Simulation summary

α-Al<sub>2</sub>O<sub>3</sub> [No. 167], silicon–hydrogen complex (Si<sub>Al</sub>–H<sub>i</sub>), total spin moment of 1 μB in the +1 charge state and 0 μB in the 0 charge state, with a metastable structure in the +1 charge state / DD-r2SCAN (remark: one charge is never the lowest (negative U)) / mass-weighted displacement ΔQ between the charge states (+1/0): 1.78 amu^½ Å / largest displacement of an atom between the charge states (+1/0): 0.46 Å
monoclinic ZrO<sub>2</sub>, zirconium self-interstitial, total spin moment of 0 μB in the 0 charge state and 1 μB in the -1 charge state, with a metastable structure in the 0 charge state / r2SCAN / mass-weighted displacement ΔQ between the charge states (0/-1): 7.10 amu^½ Å / largest displacement of an atom between the charge states (0/-1): 0.63 Å
B4 ZnO, nickel replacing zinc, spin-polarized, total moment 3 μB at charge state +1 and 2 μB at charge state 0 / HISS / mass-weighted displacement ΔQ between the charge states (+1/0): 1.52 amu^½ Å / largest displacement of an atom between the charge states (+1/0): 0.18 Å
C-type Y<sub>2</sub>O<sub>3</sub>, silicon replacing yttrium, 6-fold O-coordinated Y site, mean distance 2.28 Å, total magnetic moment 0 μB for q = -1 and 1 μB for q = -2, metastable configuration for q = -2 / DD-r2SCAN (remark: it has rearranged away from the named sites) / mass-weighted displacement ΔQ between the charge states (-1/-2): 2.85 amu^½ Å / largest displacement of an atom between the charge states (-1/-2): 0.15 Å
diamond-cubic Ge [No. 227], nitrogen–oxygen complex (N<sub>Ge</sub>–O<sub>i</sub>), spin-polarized, total moment 1 μB at charge state 0 and 0 μB at charge state -1 / HSE06 / mass-weighted displacement ΔQ between the charge states (0/-1): 3.86 amu^½ Å / largest displacement of an atom between the charge states (0/-1): 0.35 Å
β-Si<sub>3</sub>N<sub>4</sub> [No. 176], germanium–germanium complex (Ge<sub>Si</sub>–Ge<sub>Si</sub>), total spin moment of 1 μB in the -1 charge state and 0 μB in the -2 charge state, with a metastable structure in the -2 charge state / r2SCAN (remark: one charge is never the lowest (negative U)) / mass-weighted displacement ΔQ between the charge states (-1/-2): 2.95 amu^½ Å / largest displacement of an atom between the charge states (-1/-2): 0.50 Å
hafnium zirconium oxide HfZrO<sub>4</sub> [No. 7], gallium–vacancy complex (Ga<sub>Hf</sub>–V<sub>O</sub>), O site, CN = 2 Hf + 1 Zr, ⟨d⟩ = 2.11 Å, M = 1 μB (q = 0) and 0 μB (q = -1) / HISS (remark: one charge is never the lowest (negative U)) / mass-weighted displacement ΔQ between the charge states (0/-1): 7.11 amu^½ Å / largest displacement of an atom between the charge states (0/-1): 0.80 Å
3C-SiC [F-43m], Pt on Si's site, net spin 0 μB at charge +2 and 1 μB at charge +1 / HISS (remark: the same atoms are lower as another defect) / mass-weighted displacement ΔQ between the charge states (+2/+1): 0.87 amu^½ Å / largest displacement of an atom between the charge states (+2/+1): 0.08 Å